Simulation summary

Task: estimate the r²SCAN+rVV10 on rev-vdW-DF2 geometries result for an ordered monolayer of the phosphonic acid C11H26NO3P (R-PO(OH)2 → RPO3H* + ½ H2, R = 11-aminoundecyl) on bare Ag(111) (3.47 molecules per nm², 1 per cell) (remark: this kind of calculation missed its lab check; such changes were mostly too negative).
Answer: Φ_coated − Φ_uncoated -1.15 eV

Task: estimate the optB88-vdW on rev-vdW-DF2 geometries result for an ordered monolayer of the amine C4H11N (R-NH2 → RNH2*, R = butyl) on bare β-Ga2O3(010) (1.46 molecules per nm², 1 per cell) (remark: this kind of calculation missed its lab check; such changes were mostly too negative).
Answer: work function change upon coating (vacuum level shift, no band bending) -1.18 eV

Task: estimate the BEEF-vdW on rev-vdW-DF2 geometries result for an ordered monolayer of the alcohol C8H18O (R-OH → RO* + H*, R = octyl, H* on a surface anion) on uncoated wurtzite-phase ZnO (10-10) (2-molecule cell, 3.98 molecules/nm²) (remark: this kind of calculation missed its lab check; such changes were mostly too negative; protons moved, so the layer isn't quite the equation's product).
Answer: work function change upon coating (vacuum level shift, no band bending) -0.90 eV

Q: What does optB88-vdW on rev-vdW-DF2 geometries give for an ordered monolayer of the carboxylic acid C13H10O2 (R-COOH → RCOO* + ½ H2, R = biphenyl-4-yl) on clean cobalt (0001) surface (1-molecule cell, 3.17 molecules/nm²) (remark: this kind of calculation missed its lab check; such changes were mostly too negative; noisy by about 0.05 eV)?
A: The Φ_coated − Φ_uncoated is -1.27 eV.